Relaxed structures from a DFT study of randomly placed Mo atoms on Al sites in CuAl2 (I4/mcm); 6.2 per 100 lattice sites, or 9% of the Al sites

They can include metastable forms, forms that only their symmetry keeps from distorting, and reference structures, such as a clean host or a free molecule. Many lattices were held, and may come from another functional. Learned potentials proposed many of the starting structures, and made any amorphous part.

A periodic cell (127 Al, 70 Cu and 13 Mo atoms), relaxed in PBEsol with the lattice free:
210
Lattice="-12.0406 -5.9937 4.741 -5.9997 11.946 -4.7412 -3.0377 -9.0207 -11.9576" pbc="T T T"
Cu -9.106 2.872 -15.479
Al -7.721 -1.067 -14.346
Mo -9.794 0.397 -14.344
Cu -9.02 -2.979 -13.159
Cu -12.193 -0.211 -13.115
Cu -9.069 2.916 -13.124
Al -11.045 1.833 -12.123
Al -17.149 -3.989 -11.959
Al -5.013 -3.997 -11.972
Al -16.114 -1.055 -11.952
Al -10.073 -0.982 -11.971
Al -8.141 0.859 -11.991
Al -4.076 -7.072 -11.946
Mo -9.729 -6.81 -11.948
Al -14.065 -5.054 -11.868
Al -8.015 -4.943 -11.907
Al -11.081 -4.09 -11.946
Al -13.05 -2.255 -11.917
Al -19.134 -2.169 -11.941
Al -6.847 -2.066 -11.931
Al -14.146 0.816 -11.892
Al -7.012 3.836 -11.899
Cu -12.056 -6.084 -10.765
Cu -17.869 -6.024 -10.779
Cu -8.971 -2.918 -10.791
Cu -6.04 0.033 -10.79
Cu -8.989 -9.115 -10.736
Cu -6.04 -6.024 -10.739
Cu -15.176 -3.015 -10.746
Cu -12.065 -0.03 -10.75
Cu -9.097 2.967 -10.743
Al -4.907 -1.932 -9.78
Al -10.993 -8.042 -9.705
Al -10.09 -5.032 -9.652
Al -10.099 -11.075 -9.581
Al -7.015 -10.114 -9.56
Al -12.936 -9.98 -9.608
Al -5.157 -8.133 -9.56
Al -14.043 -6.972 -9.566
Al -8.206 -6.978 -9.598
Al -19.16 -4.148 -9.583
Mo -12.909 -3.846 -9.618
Al -11.068 -2.075 -9.593
Al -14.038 -1.056 -9.587
Al -8.079 -0.906 -9.58
Al -4.037 -5.061 -9.533
Al -15.835 -5.049 -9.499
Al -6.91 -3.84 -9.548
Al -17.246 -2.163 -9.53
Al -16.061 0.805 -9.542
Al -10.086 0.978 -9.497
Al -13.023 1.984 -9.51
Al -7.053 1.959 -9.542
Al -11.125 3.907 -9.476
Al -8.137 4.981 -9.498
Al -16.869 -7.935 -9.437
Cu -12.159 -12.09 -8.396
Cu -14.981 -9.122 -8.409
Cu -9.066 -9.084 -8.356
Cu -12.042 -6.09 -8.372
Cu -17.91 -5.977 -8.375
Cu -6.16 -6.009 -8.384
Cu -9.037 -3.01 -8.423
Cu -15.141 -2.896 -8.359
Cu -12.049 -0.084 -8.363
Cu -5.997 -0.051 -8.418
Cu -15.17 2.856 -8.374
Cu -9.033 2.941 -8.352
Cu -18.128 -0.095 -8.325
Cu -6.103 5.918 -8.294
Al -11.179 -4 -7.277
Al -9.869 -0.825 -7.259
Al -14.177 -11.168 -7.186
Al -11.182 -10.014 -7.209
Al -13.025 -8.083 -7.189
Al -6.998 -8.133 -7.182
Al -10.087 -7.06 -7.172
Al -4.093 -6.978 -7.186
Mo -15.525 -6.653 -7.191
Al -8.199 -5.069 -7.199
Al -17.018 -3.99 -7.161
Al -5.206 -3.881 -7.184
Al -13.026 -2.138 -7.23
Al -3.893 -0.905 -7.244
Al -5.08 2.024 -7.184
Mo -12.926 3.764 -7.168
Al -2.147 -5.085 -7.123
Al -13.841 -4.703 -7.09
Al -7.097 -1.933 -7.054
Al -16.017 -0.906 -7.138
Al -13.987 1.001 -7.133
Al -17.21 1.965 -7.148
Mo -11.298 2.171 -7.119
Al -6.98 3.876 -7.105
Al -8.203 6.774 -7.132
Al -7.896 0.991 -6.978
Al -10.215 4.832 -7.038
Cu -9.167 -3.057 -6.054
Cu -12.125 -12.063 -5.994
Cu -15.025 -9.105 -6.023
Cu -9.099 -9.085 -5.998
Cu -12.088 -6.031 -5.968
Cu -6.134 -5.951 -6.001
Cu -3.123 -2.977 -5.955
Cu -12.097 -0.161 -5.995
Cu -5.836 0 -6.015
Cu -15.175 2.884 -5.979
Cu -9.002 2.962 -5.971
Cu -12.093 6.002 -5.962
Cu -15.063 -2.885 -5.936
Cu -18.097 -0.086 -5.932
Cu -6.089 6.034 -5.921
Cu -9.058 8.82 -5.949
Al -15.941 -5.098 -4.878
Al -10.051 1.035 -4.86
Al -13.989 4.812 -4.854
Al -14.184 -12.994 -4.814
Al -13.069 -10.023 -4.787
Al -11.168 -8.12 -4.822
Al -14.125 -7.03 -4.819
Al -10.09 -5.119 -4.821
Al -4.038 -5.055 -4.781
Al -7.146 -3.851 -4.783
Mo -12.447 -3.422 -4.793
Al -17.169 -2.122 -4.761
Al -5.17 -2.038 -4.752
Al -10.629 -1.622 -4.778
Al -2.073 -0.89 -4.775
Al -3.871 1.116 -4.792
Al -19.081 1.941 -4.757
Mo -6.712 2.257 -4.806
Al -5.003 4.105 -4.764
Al -8.09 -7.051 -4.744
Mo -8.011 -0.878 -4.654
Al -15.987 0.874 -4.682
Al -13.051 1.926 -4.728
Mo -11.21 3.739 -4.675
Al -17.134 3.825 -4.744
Al -8.026 4.886 -4.702
Al -10.068 6.712 -4.747
Al -7.048 8.009 -4.749
Al -14.037 -0.982 -4.643
Cu -15.131 -9.054 -3.602
Cu -12.083 -6.08 -3.627
Cu -6.065 -5.947 -3.637
Cu -9.245 -3.158 -3.595
Cu -15.107 -3.071 -3.634
Cu -3.016 -3.02 -3.592
Cu -11.991 -0.077 -3.556
Cu -5.741 0.082 -3.618
Cu -15.116 2.944 -3.568
Cu -8.97 2.894 -3.563
Cu -12.18 5.989 -3.568
Cu -9.171 8.766 -3.558
Cu -3.072 3.191 -3.548
Cu -5.972 6.082 -3.54
Mo -7.013 -2.01 -2.613
Al -13.924 -4.877 -2.496
Al -7.726 1.01 -2.458
Al -2.045 1.038 -2.463
Al -13.005 3.832 -2.453
Al -13.103 -8.075 -2.421
Al -9.987 -7.009 -2.433
Al -8.078 -5.026 -2.409
Al -5.151 -3.916 -2.434
Al -13.032 -2.071 -2.383
Al -1.018 -2.08 -2.367
Al -3.924 -1.017 -2.352
Al -16.058 -0.943 -2.433
Al -17.051 1.967 -2.353
Al -11.076 2.047 -2.438
Al -5.062 2.073 -2.352
Al -10.139 4.865 -2.435
Al -16.076 4.978 -2.399
Al -14.175 6.877 -2.394
Al -11.246 -4.012 -2.324
Al -9.685 -0.913 -2.344
Mo -14.173 0.77 -2.343
Al -6.964 3.859 -2.35
Al -3.825 5.206 -2.336
Al -8.138 6.816 -2.343
Al -11.195 7.939 -2.346
Cu -15.127 -2.907 -1.257
Cu -12.026 -6.127 -1.232
Cu -9.075 -3.075 -1.208
Cu -11.78 -0.031 -1.229
Cu -5.874 -0.044 -1.175
Cu -9.01 2.923 -1.19
Cu -15.07 3.041 -1.182
Cu -3.008 3.029 -1.181
Cu -12.11 5.913 -1.184
Al -7.05 -3.919 -0.063
Al -11.096 -2.124 -0.052
Al -5.103 -2.114 -0.058
Al -13.9 -0.966 -0.114
Al -7.912 -1.037 -0.121
Al -15.837 0.9 -0.101
Al -12.936 1.971 -0.15
Al -10.064 -5.076 -0.023
Mo -13.041 -3.881 -0.015
Al -9.77 0.888 -0.016
Al -3.934 0.921 0.016
Al -17.135 3.849 0.051
Al -2.026 -1.169 0.158
Cu -12.068 -6.087 1.161
Cu -9.074 -3.005 1.182
Cu -11.89 0.034 1.161
Al -11.188 -4.026 2.289
Al -12.981 -2.038 2.27
Cu -12.142 -6.05 3.567

A periodic cell (127 Al, 70 Cu and 13 Mo atoms), relaxed in PBEsol with the lattice free:
210
Lattice="-3.0085 -3.0334 -11.8751 -3.0991 -15.0457 2.3683 -14.9802 2.9097 2.3907" pbc="T T T"
Cu -5.945 -5.965 -10.659
Cu -8.971 -3.055 -10.655
Cu -2.981 -3.078 -10.678
Al -10.766 -7.879 -9.559
Al -10.067 -11.129 -9.499
Al -6.989 -9.938 -9.488
Al -5.123 -7.986 -9.473
Mo -8.172 -6.854 -9.486
Al -3.932 -5.053 -9.489
Al -10.022 -5.028 -9.515
Al -13.09 -4.166 -9.453
Al -6.993 -4.059 -9.492
Mo -11.299 -2.367 -9.497
Al -13.98 -1.168 -9.513
Al -7.001 -15.938 -9.404
Al -5.146 -13.986 -9.449
Al -8.049 -13.074 -9.387
Cu -15.064 -9.052 -8.362
Cu -9.184 -15.165 -8.335
Cu -12.062 -12.128 -8.314
Cu -6.075 -11.945 -8.302
Cu -9.022 -9.165 -8.278
Cu -18.038 -6.089 -8.328
Cu -12.023 -6.092 -8.29
Cu -5.885 -5.961 -8.25
Cu -15.042 -3.179 -8.292
Cu -8.972 -3.068 -8.28
Cu -2.956 -3.089 -8.261
Al -14.038 -11.008 -7.303
Al -10.071 -1.089 -7.263
Al -19.132 -8.041 -7.166
Al -7.056 -7.919 -7.195
Al -12.895 -2.087 -7.16
Al -8.088 -17.085 -7.13
Al -11.262 -16.061 -7.123
Al -18.986 -14.293 -7.098
Mo -6.915 -14.252 -7.113
Al -13.133 -14.132 -7.137
Al -10.009 -13.091 -7.142
Al -16.032 -12.897 -7.135
Al -8.112 -11.203 -7.075
Al -11.17 -10 -7.121
Mo -17.394 -9.878 -7.147
Al -5.197 -9.914 -7.116
Al -15.998 -7.112 -7.082
Al -9.823 -6.994 -7.14
Al -3.916 -7.014 -7.087
Al -14.074 -5.227 -7.056
Al -7.971 -5.09 -7.137
Al -17.062 -4.064 -7.141
Al -11.024 -3.944 -7.139
Al -5.104 -3.908 -7.089
Al -7.004 -2.046 -7.101
Al -15.911 -1.059 -7.138
Al -13.057 -8.092 -7.038
Cu -9.212 -15.13 -5.957
Cu -15.07 -9.143 -5.98
Cu -18.077 -6.097 -5.974
Cu -11.832 -6.027 -5.973
Cu -14.933 -3.021 -5.956
Cu -15.149 -15.025 -5.948
Cu -18.125 -12.196 -5.93
Cu -12.105 -12.091 -5.936
Cu -6.015 -12.003 -5.924
Cu -9.056 -9.091 -5.911
Cu -5.973 -5.961 -5.882
Cu -8.935 -3.054 -5.914
Cu -3.147 -2.959 -5.938
Cu -11.95 -0.035 -5.896
Al -8.052 -13.119 -4.862
Al -16.176 -11.082 -4.881
Mo -14.248 -6.815 -4.857
Al -7.128 -15.974 -4.793
Al -11.244 -14.188 -4.753
Al -5.211 -14.114 -4.823
Al -3.959 -11.253 -4.781
Al -19.043 -10.149 -4.772
Al -17.089 -8.229 -4.85
Al -11.172 -8.123 -4.775
Al -5.011 -8.122 -4.801
Al -12.93 -4.061 -4.791
Al -10.959 -2.129 -4.756
Al -17.104 -14.148 -4.706
Al -20.107 -13.193 -4.71
Al -14.226 -13.002 -4.738
Al -10.014 -11.219 -4.739
Al -13.08 -10.009 -4.746
Al -7 -10.006 -4.708
Al -8.028 -7.014 -4.691
Al -9.839 -5.1 -4.678
Al -3.915 -5.084 -4.667
Al -16.078 -5.039 -4.703
Al -17.019 -2.236 -4.665
Al -13.947 -1.005 -4.715
Al -7.917 -1.093 -4.573
Al -15.943 0.78 -4.637
Al -6.931 -4.014 -4.478
Al -5.07 -1.939 -4.533
Cu -9.147 -15.046 -3.568
Cu -12.165 -12.106 -3.553
Cu -3.025 -9.261 -3.624
Cu -15.129 -9.157 -3.599
Cu -9.132 -9.126 -3.57
Cu -18.096 -6.286 -3.614
Cu -5.959 -6.189 -3.551
Cu -12.004 -6.034 -3.604
Cu -14.904 -2.997 -3.567
Cu -18.093 -12.208 -3.533
Cu -6.074 -12.08 -3.529
Cu -8.993 -3.075 -3.517
Cu -3.127 -3.005 -3.523
Cu -11.867 -0.174 -3.511
Al -13.136 -8.012 -2.565
Al -3.933 -7.222 -2.474
Al -15.973 -7.044 -2.518
Al -14.134 -5.141 -2.478
Mo -17.171 -4.055 -2.512
Al -12.952 -14.241 -2.354
Al -10.04 -13.006 -2.401
Al -3.966 -13.031 -2.414
Al -8.125 -11.125 -2.368
Al -11.225 -10.009 -2.392
Al -5.113 -9.957 -2.391
Al -10.035 -7.054 -2.378
Al -1.035 -2.072 -2.425
Al -5.223 -16.076 -2.301
Al -7.045 -14.113 -2.333
Al -14.254 -11.217 -2.338
Al -17.01 -10.279 -2.311
Al -7.123 -8.079 -2.331
Mo -8.097 -5.309 -2.308
Mo -2.361 -5.267 -2.251
Al -10.912 -4.156 -2.341
Al -5.02 -4.142 -2.324
Al -12.895 -2.151 -2.336
Mo -6.728 -2.213 -2.336
Al -9.764 -1.035 -2.338
Mo -3.686 -0.687 -2.331
Mo -14.309 0.458 -2.347
Al -16.255 -1.325 -2.154
Al -16.174 -13.203 -2.074
Cu -9.073 -14.946 -1.168
Cu -18.253 -12.205 -1.158
Cu -12.071 -12.099 -1.19
Cu -6.014 -11.952 -1.194
Cu -2.994 -9.201 -1.212
Cu -9.16 -9.131 -1.185
Cu -14.992 -9.038 -1.219
Cu -5.901 -6.199 -1.17
Cu -12.078 -6.113 -1.226
Cu -14.952 -3.167 -1.186
Cu -3.007 -2.959 -1.171
Cu -11.869 -0.156 -1.152
Cu -5.945 0.073 -1.153
Cu -8.974 -3.078 -1.13
Al -6.854 -3.985 -0.159
Al -13.069 1.842 -0.236
Al -2.126 -6.942 -0.121
Al -16.146 -5.038 -0.136
Al -1.042 -4.036 -0.135
Al -5.028 -2.023 -0.101
Al -7.934 -0.996 -0.08
Al -11.07 -14.106 0.029
Al -4.995 -13.91 0.03
Al -14.092 -13.144 0.015
Al -8.019 -13.034 0.012
Mo -15.89 -11.306 -0.048
Al -10.028 -11.154 0.033
Al -3.936 -11.136 0.047
Al -13.035 -10.053 -0.015
Al -7.088 -9.994 -0.003
Al -17.015 -8.321 -0.018
Al -5.118 -8.194 0.001
Al -14.1 -6.999 -0.009
Al -8.085 -7.002 0.017
Al -9.891 -5.169 -0.009
Al -12.975 -4.109 -0.023
Al -11.066 -2.21 0.006
Al -14.142 -1.061 -0.027
Al -2.036 -0.955 -0.027
Al -9.856 0.867 0.039
Al -11.063 -8.058 0.134
Al -3.931 -4.97 0.093
Cu -3.111 -8.956 1.145
Cu -18.146 -12.183 1.187
Cu -12.065 -12.071 1.199
Cu -6.043 -11.968 1.198
Cu -14.988 -9.076 1.192
Cu -9.083 -9.062 1.195
Cu -12.009 -6.074 1.15
Cu -5.952 -6.083 1.168
Cu -14.973 -3.148 1.186
Cu -9.019 -3.01 1.191
Cu -12.075 -0.127 1.177
Al -14.268 -11.219 2.312
Al -17.027 -10.229 2.251
Al -11 -4.076 2.346
Al -7.016 -14.152 2.368
Al -8.186 -11.157 2.364
Al -11.181 -9.937 2.371
Al -15.967 -7.091 2.413
Mo -9.631 -6.596 2.442
Al -14.099 -5.18 2.392
Al -12.958 -2.19 2.372
Al -14.083 0.821 2.354
Al -10.159 -13.087 2.535
Al -13.136 -8.011 2.511
Cu -18.06 -12.115 3.61
Cu -12.197 -11.987 3.55
Cu -15.183 -9.188 3.588

A periodic cell (127 Al, 70 Cu and 13 Mo atoms), relaxed in PBEsol with the lattice free:
210
Lattice="11.8871 -6.0265 -0.0404 -2.9878 -8.9914 11.8485 -3.0024 -9.1802 -11.9949" pbc="T T T"
Cu -2.93 -9.139 -10.758
Al 6.841 -14.364 -9.704
Al 3.848 -13.139 -9.684
Al 2.011 -11.142 -9.663
Al -0.876 -10.004 -9.646
Cu 2.936 -15.232 -8.537
Cu 5.913 -12.259 -8.516
Cu 0.005 -12.108 -8.466
Cu -2.91 -9.059 -8.407
Cu 3.009 -9.148 -8.424
Al 5.011 -14.366 -7.319
Al -0.987 -14.185 -7.297
Al 1.991 -13.184 -7.34
Al 7.938 -13.144 -7.292
Mo -3.607 -12.888 -7.309
Al 3.873 -11.253 -7.29
Al 6.994 -16.221 -7.244
Al -1.908 -11.011 -7.23
Al 6.895 -10.228 -7.233
Al 0.959 -10.067 -7.16
Al -0.885 -8.15 -7.088
Cu 2.941 -15.219 -6.184
Cu 5.994 -18.203 -6.084
Cu 5.881 -12.28 -6.125
Cu 0.03 -12.147 -6.081
Cu 3.026 -9.227 -6.017
Cu -2.948 -9.07 -6.028
Cu -0.104 -6.039 -5.965
Al 6.89 -20.244 -5.07
Al 8.086 -17.264 -4.964
Al -0.866 -16.072 -4.95
Al 3.783 -13.153 -4.968
Al 2.035 -17.225 -4.888
Al 4.914 -16.303 -4.887
Al -2.037 -13.113 -4.9
Al 5.078 -10.189 -4.911
Al 6.899 -14.21 -4.845
Al 1.046 -14.108 -4.825
Al 1.983 -11.109 -4.751
Al 3.743 -7.047 -4.838
Al -1.005 -3.936 -4.776
Al -0.945 -10.111 -4.659
Al 6.819 -8.142 -4.728
Al -2.103 -7.073 -4.736
Al 7.792 -11.157 -4.632
Mo 0.916 -8.151 -4.541
Cu 3.026 -15.206 -3.769
Cu 6.11 -18.129 -3.707
Cu -2.832 -15.209 -3.723
Cu 5.751 -12.245 -3.714
Cu -0.049 -12.14 -3.695
Cu -2.977 -9.218 -3.657
Cu 8.853 -9.045 -3.66
Cu 3.199 -9.16 -3.634
Cu -0.212 -5.901 -3.595
Al 4.886 -20.109 -2.648
Al 1.979 -19.18 -2.595
Al 1.069 -16.087 -2.553
Mo 2.286 -12.925 -2.642
Mo 1.979 -7.021 -2.638
Mo 3.858 -17.428 -2.538
Al -2.099 -17.193 -2.483
Al 6.942 -16.088 -2.471
Mo -5.16 -15.929 -2.534
Al 4.964 -14.258 -2.538
Al -0.848 -14.124 -2.486
Al -4.12 -13.503 -2.522
Mo 8.003 -13.08 -2.543
Mo -2.479 -11.61 -2.46
Mo 6.498 -9.876 -2.532
Al -0.891 -8.111 -2.474
Al 9.641 -11.088 -2.43
Al 1.166 -10.129 -2.382
Al 4.86 -7.847 -2.377
Al 3.792 -5.033 -2.42
Al 0.874 -3.967 -2.401
Al 3.952 -11.055 -2.309
Al 10.817 -8.016 -2.323
Al 7.901 -7.07 -2.335
Cu -0.015 -18.079 -1.357
Cu 2.884 -21.189 -1.349
Cu 6.076 -18.183 -1.294
Cu -2.836 -15.166 -1.288
Cu 3.033 -15.172 -1.329
Cu 5.869 -12.232 -1.315
Cu -0.003 -12.064 -1.34
Cu -2.855 -9.177 -1.273
Cu 8.818 -9.077 -1.277
Cu 3.056 -8.988 -1.179
Cu -0.093 -5.992 -1.222
Cu 5.874 -5.896 -1.208
Cu 2.887 -2.908 -1.201
Al 1.16 -13.928 -0.272
Al 4.943 -22.241 -0.237
Al 0.874 -20.174 -0.178
Al 3.941 -19.081 -0.225
Al -2.102 -19.015 -0.154
Al 2.101 -17.178 -0.194
Al -3.999 -17.101 -0.232
Al 5.003 -16.187 -0.186
Al 6.942 -14.19 -0.189
Al 3.836 -13.127 -0.159
Al 7.709 -11.04 -0.221
Al -0.881 -10.129 -0.198
Al 0.957 -8.079 -0.167
Al -2.207 -7.008 -0.174
Al 6.879 -20.376 -0.135
Al 8.058 -17.179 -0.089
Al -0.783 -15.937 -0.136
Al -1.984 -13.069 -0.13
Al 6.843 -8.203 -0.067
Al -1.053 -3.932 -0.063
Mo 2.163 -11.178 0.015
Al 5.004 -10.161 -0.019
Al 3.783 -6.885 -0.018
Mo 9.736 -6.891 0.016
Al 7.942 -5.062 -0.017
Al 1.907 -5.021 -0.037
Al 4.932 -3.876 -0.027
Al 0.808 -2.004 0.001
Cu 2.946 -21.135 0.987
Cu 0.022 -18.087 1.015
Cu 5.985 -18.239 1.058
Cu 2.962 -15.18 1.099
Cu -2.914 -15.091 1.092
Cu 5.858 -12.279 1.104
Cu -0.037 -12.112 1.12
Cu 8.872 -9.154 1.12
Cu -2.946 -9.051 1.145
Cu -0.199 -6.035 1.121
Cu 5.846 -5.992 1.119
Cu 2.995 -8.936 1.179
Cu 2.883 -2.945 1.166
Al 4.984 -20.236 2.206
Al 2.047 -19.093 2.196
Al -4.931 -16.086 2.248
Al 6.892 -16.117 2.207
Al 2.053 -13.001 2.228
Al 1.005 -10.08 2.231
Al 7.9 -7.146 2.219
Al 3.952 -17.172 2.267
Al -1.976 -17.11 2.263
Al 0.935 -16.073 2.257
Al 4.975 -14.294 2.268
Al -0.924 -14.126 2.313
Al -3.865 -13.061 2.278
Al 7.942 -12.947 2.305
Al -1.999 -11.082 2.313
Al 3.919 -11.038 2.273
Mo 6.765 -10.085 2.309
Al -0.92 -8.135 2.332
Al 5.062 -8.119 2.306
Al 10.923 -8.039 2.296
Al 1.924 -6.998 2.301
Al 3.809 -5.038 2.335
Al 0.851 -3.971 2.349
Al 9.821 -10.998 2.509
Cu 5.941 -18.166 3.443
Cu -2.963 -15.098 3.488
Cu 2.905 -15.122 3.502
Cu 8.876 -15.049 3.475
Cu 5.817 -12.245 3.499
Cu 0.007 -12.088 3.528
Cu 2.975 -9.014 3.549
Cu 8.956 -8.986 3.534
Cu -0.035 -6.066 3.511
Al 6.83 -20.193 4.613
Al 7.945 -17.137 4.639
Al 2.027 -17.215 4.664
Al 4.927 -16.131 4.688
Al 0.821 -14.2 4.679
Al 6.813 -14.207 4.701
Al 3.831 -13.103 4.701
Al -2.059 -13.045 4.685
Al 2.012 -11.073 4.73
Al 7.829 -10.968 4.72
Al 5.084 -10.095 4.677
Al -0.974 -10.021 4.696
Al 6.911 -8.2 4.688
Al 0.888 -8.1 4.714
Al -2.088 -6.912 4.717
Al 3.891 -6.95 4.709
Al -1.075 -16.194 4.803
Cu 5.87 -18.166 5.82
Cu 8.878 -15.056 5.834
Cu 2.858 -15.132 5.905
Cu 5.894 -12.185 5.893
Cu -0.055 -12.096 5.914
Cu 2.983 -9.021 5.888
Cu 0.033 -6.028 5.891
Al 6.881 -16.098 7.014
Al 0.85 -9.899 7.032
Al 4.972 -14.198 7.103
Al -1.087 -14.122 7.131
Al 2.034 -12.925 7.059
Al 7.994 -12.919 7.098
Al -2.081 -11.048 7.101
Al 3.991 -10.99 7.061
Mo 6.787 -9.912 7.147
Al -1.065 -7.948 7.17
Cu 8.823 -15.05 8.206
Cu 2.93 -14.944 8.264
Cu 5.887 -12.168 8.278
Cu -0.028 -11.933 8.268
Cu 2.885 -8.934 8.26
Al -1.022 -9.86 9.44
Al 6.894 -14.137 9.507
Al 3.836 -12.909 9.46
Al 1.979 -10.958 9.461
Cu -2.967 -9 10.659

A periodic cell (127 Al, 70 Cu and 13 Mo atoms), relaxed in PBEsol with the lattice free:
210
Lattice="11.8511 -6.022 -0.0467 -2.9844 -8.9833 11.8387 -2.9992 -9.1975 -12.0044" pbc="T T T"
Cu -2.93 -9.158 -10.772
Al 6.81 -14.378 -9.723
Al 3.83 -13.153 -9.695
Al 2.003 -11.151 -9.676
Al -0.878 -10.017 -9.662
Cu 2.923 -15.251 -8.548
Cu 5.891 -12.271 -8.532
Cu -0.003 -12.121 -8.479
Cu 2.999 -9.16 -8.434
Cu -2.904 -9.073 -8.421
Al 1.979 -13.196 -7.355
Al 6.979 -16.228 -7.274
Al 4.992 -14.382 -7.33
Al -0.992 -14.197 -7.307
Al 7.916 -13.156 -7.312
Mo -3.592 -12.892 -7.327
Al 3.856 -11.264 -7.305
Al -1.902 -11.012 -7.24
Al 6.877 -10.245 -7.247
Al 0.956 -10.079 -7.176
Al -0.883 -8.163 -7.097
Cu 2.922 -15.221 -6.195
Cu 5.98 -18.192 -6.117
Cu 5.863 -12.297 -6.142
Cu 0.024 -12.154 -6.093
Cu 3.02 -9.238 -6.026
Cu -2.94 -9.084 -6.037
Cu -0.1 -6.058 -5.966
Al 6.828 -20.241 -5.102
Al 8.037 -17.273 -4.972
Al -0.882 -16.077 -4.957
Al 3.757 -13.152 -4.983
Al 2.069 -17.253 -4.876
Al 4.838 -16.354 -4.886
Al 6.871 -14.228 -4.865
Al -2.046 -13.12 -4.912
Al 5.069 -10.21 -4.937
Al 3.732 -7.054 -4.85
Al 1.023 -14.115 -4.843
Al 1.969 -11.105 -4.754
Al -1 -3.952 -4.777
Al -0.947 -10.118 -4.666
Al 6.791 -8.145 -4.734
Al -2.094 -7.096 -4.741
Al 7.77 -11.169 -4.639
Mo 0.934 -8.17 -4.534
Cu 2.992 -15.198 -3.78
Cu 6.024 -18.137 -3.733
Cu -2.856 -15.21 -3.736
Cu 5.73 -12.268 -3.73
Cu -0.062 -12.15 -3.708
Cu -2.984 -9.24 -3.665
Cu 8.82 -9.054 -3.67
Cu 3.228 -9.168 -3.639
Cu -0.206 -5.919 -3.598
Al 4.808 -20.052 -2.712
Al 2.029 -19.149 -2.65
Mo 2.261 -12.926 -2.653
Al 1.06 -16.101 -2.566
Mo 7.986 -13.085 -2.56
Mo 6.447 -9.879 -2.556
Mo 1.995 -7.02 -2.646
Al -2.1 -17.19 -2.503
Al 6.899 -16.119 -2.497
Mo -5.208 -15.908 -2.538
Al 4.931 -14.277 -2.545
Al -0.852 -14.132 -2.497
Al -4.143 -13.505 -2.549
Mo -2.48 -11.632 -2.465
Al -0.891 -8.13 -2.482
Mo 3.848 -17.347 -2.434
Al 9.62 -11.093 -2.44
Al 1.169 -10.134 -2.392
Al 4.849 -7.825 -2.377
Al 3.784 -5.022 -2.421
Al 0.869 -3.977 -2.403
Al 3.933 -11.072 -2.315
Al 10.781 -8.017 -2.332
Al 7.875 -7.075 -2.346
Cu 2.868 -21.184 -1.379
Cu -0.014 -18.088 -1.378
Cu -0.017 -12.065 -1.352
Cu 6.065 -18.194 -1.307
Cu -2.847 -15.162 -1.308
Cu 2.996 -15.14 -1.322
Cu 5.849 -12.249 -1.335
Cu -2.857 -9.197 -1.287
Cu 8.785 -9.083 -1.294
Cu 3.062 -8.989 -1.185
Cu -0.082 -6.01 -1.225
Cu 5.863 -5.888 -1.211
Cu 2.879 -2.906 -1.201
Al 4.911 -22.25 -0.262
Al -4.008 -17.099 -0.263
Al 1.139 -13.912 -0.269
Al 7.684 -11.047 -0.252
Al 6.841 -20.382 -0.153
Al 0.864 -20.172 -0.21
Al 3.918 -19.077 -0.243
Al -2.111 -19.015 -0.178
Al 2.09 -17.167 -0.196
Al 4.977 -16.185 -0.187
Al -0.792 -15.944 -0.156
Al 6.914 -14.204 -0.21
Al 3.808 -13.107 -0.167
Al -0.879 -10.134 -0.206
Al 0.964 -8.09 -0.173
Al -2.197 -7.028 -0.192
Al 8.033 -17.184 -0.102
Al -1.984 -13.081 -0.139
Al 6.816 -8.207 -0.081
Al -1.046 -3.945 -0.075
Mo 2.133 -11.153 0.006
Al 4.988 -10.174 -0.032
Al 3.774 -6.884 -0.02
Mo 9.689 -6.884 0.003
Al 1.905 -5.019 -0.038
Al 7.918 -5.038 -0.023
Al 4.923 -3.872 -0.028
Al 0.805 -2.004 0
Cu 2.929 -21.128 0.96
Cu 5.964 -18.242 1.044
Cu 0.015 -18.09 0.994
Cu 2.938 -15.168 1.095
Cu -2.916 -15.099 1.077
Cu 5.84 -12.291 1.078
Cu -0.047 -12.112 1.118
Cu 8.852 -9.15 1.098
Cu -2.934 -9.057 1.135
Cu -0.2 -6.039 1.117
Cu 5.831 -5.987 1.117
Cu 2.99 -8.931 1.178
Cu 2.877 -2.94 1.163
Al 4.962 -20.238 2.182
Al 2.039 -19.094 2.176
Al -1.979 -17.114 2.245
Al -4.932 -16.094 2.231
Al 0.921 -16.074 2.244
Al 6.866 -16.123 2.187
Al 4.951 -14.295 2.242
Al 2.045 -12.994 2.222
Al 0.998 -10.076 2.24
Al 7.872 -7.151 2.208
Al 3.933 -17.165 2.259
Al -0.924 -14.132 2.304
Al -3.857 -13.072 2.269
Al 7.913 -12.952 2.287
Al -2.004 -11.087 2.311
Al 3.907 -11.032 2.259
Mo 6.756 -10.107 2.262
Al -0.924 -8.13 2.335
Al 5.06 -8.125 2.304
Al 10.894 -8.034 2.276
Al 1.917 -6.996 2.299
Al 3.796 -5.036 2.336
Al 0.85 -3.971 2.343
Al 9.784 -10.989 2.499
Cu 5.918 -18.168 3.428
Cu -2.96 -15.105 3.474
Cu 2.889 -15.122 3.492
Cu 8.842 -15.051 3.458
Cu 5.79 -12.252 3.469
Cu 0.006 -12.087 3.523
Cu 2.97 -9.008 3.549
Cu 8.93 -8.976 3.514
Cu -0.042 -6.059 3.508
Al 6.804 -20.198 4.595
Al 2.021 -17.217 4.645
Al 7.917 -17.135 4.623
Al 4.906 -16.136 4.672
Al 0.81 -14.196 4.673
Al 6.782 -14.214 4.677
Al -2.058 -13.052 4.676
Al 3.808 -13.11 4.677
Al 2.009 -11.064 4.731
Al 7.798 -10.967 4.666
Al 5.079 -10.1 4.652
Al -0.972 -10.017 4.686
Al 6.887 -8.197 4.675
Al 0.879 -8.089 4.713
Al -2.09 -6.915 4.711
Al 3.879 -6.944 4.711
Al -1.077 -16.2 4.787
Cu 5.846 -18.171 5.803
Cu 8.845 -15.049 5.82
Cu 2.84 -15.132 5.892
Cu 5.855 -12.213 5.863
Cu -0.061 -12.086 5.908
Cu 2.976 -9.002 5.887
Cu 0.018 -6.017 5.889
Al 6.854 -16.102 6.995
Al 2.026 -12.913 7.047
Mo 6.755 -9.978 6.984
Al 0.84 -9.884 7.028
Al 4.954 -14.202 7.087
Al -1.084 -14.117 7.121
Al 7.953 -12.91 7.07
Al -2.088 -11.045 7.095
Al 3.974 -10.977 7.051
Al -1.079 -7.928 7.177
Cu 8.786 -15.036 8.192
Cu 2.918 -14.927 8.249
Cu 5.858 -12.163 8.258
Cu -0.035 -11.92 8.259
Cu 2.88 -8.921 8.253
Al 3.817 -12.892 9.445
Al -1.022 -9.848 9.43
Al 6.857 -14.129 9.492
Al 1.972 -10.939 9.451
Cu -2.968 -8.996 10.646
